{"compound": "ordered Sn₀.₅Si₀.₅I₄ (302)", "space_group": "P2₁3", "method": "r2SCAN+rVV10", "surface formation energy [J/m^2]": 0.1}